Calculated properties

YTiIr2Al [I-4m2] by r2SCAN → n(Al 3p) per atom summed over filled states 2.2, DOS-weighted average of E − EF over occupied Al 3p states -3.58 eV
RbTlSiSeS2 [C2/m] by r2SCAN+rVV10 → n(Rb 4p) per atom summed over filled states 6.0, occupied Rb 4p band center relative to the valence band maximum -10.50 eV, n(Tl 6s) per atom summed over filled states 1.9, occupied Tl 6s band center relative to the valence band maximum -3.98 eV, n(Tl 6p) per atom summed over filled states 1.0, n(Si 3p) per atom summed over filled states 2.2
La2RhAuCd4 [Amm2] by r2SCAN → n(La 5d) per atom summed over filled states 2.6, DOS-weighted average of E − EF over occupied La 5d states -2.28 eV, n(La 4f) per atom summed over filled states 0.2, DOS-weighted average of E − EF over occupied La 4f states -1.68 eV, n(Rh 4d) per atom summed over filled states 8.6, DOS-weighted average of E − EF over occupied Rh 4d states -2.15 eV
Nb4Ir5Zn [P4/mmm] by r2SCAN → n(Nb 4d) per atom summed over filled states 4.1, DOS-weighted average of E − EF over occupied Nb 4d states -2.79 eV, n(Ir 5d) per atom summed over filled states 8.0, DOS-weighted average of E − EF over occupied Ir 5d states -3.11 eV, n(Zn 3d) per atom summed over filled states 10, DOS-weighted average of E − EF over occupied Zn 3d states -7.11 eV
Tl3Bi2InTe6 [C2/m] by r2SCAN+rVV10 → n(Tl 6s) per atom summed over filled states 1.9, occupied Tl 6s band center relative to the valence band maximum -5.18 eV, n(Tl 6p) per atom summed over filled states 1.2, n(Bi 6s) per atom summed over filled states 2.0, occupied Bi 6s band center relative to the valence band maximum -10.97 eV, n(Bi 6p) per atom summed over filled states 2.6
PtIBr3 [Cc] by r2SCAN+rVV10 → n(Pt 5d) per atom summed over filled states 8.4, occupied Pt 5d band center relative to the valence band maximum -4.06 eV, n(I 5p) per atom summed over filled states 5.1, occupied I 5p band center relative to the valence band maximum -1.48 eV, n(Br 4p) per atom summed over filled states 5.2, occupied Br 4p band center relative to the valence band maximum -2.90 eV
InAlS3 [P61] by r2SCAN → n(In 5s) per atom summed over filled states 0.9, occupied In 5s band center relative to the valence band maximum -5.50 eV, n(In 5p) per atom summed over filled states 1.5, n(Al 3p) per atom summed over filled states 1.6, n(S 3p) per atom summed over filled states 4.7, occupied S 3p band center relative to the valence band maximum -1.92 eV
Y2PtGa2 [C2/m] by r2SCAN → n(Y 4d) per atom summed over filled states 1.9, DOS-weighted average of E − EF over occupied Y 4d states -2.14 eV, n(Pt 5d) per atom summed over filled states 8.9, DOS-weighted average of E − EF over occupied Pt 5d states -3.54 eV, n(Ga 4s) per atom summed over filled states 1.2, DOS-weighted average of E − EF over occupied Ga 4s states -6.43 eV